DFT results

We ran PET-OMat-S+D3(BJ) (machine-learned potential) on AlN (P63/mmc) (started as NiAs type) and found that its energy relative to the wurtzite structure is 269.6 meV/atom.

We ran PBE on zinc-blende GaN (F-43m) and found that its energy relative to the wurtzite structure is 5.31 meV/atom.

When B3 ZnO is calculated with PET-OMAD-S (machine-learned potential), the energy relative to the wurtzite structure is 5.52 meV/atom.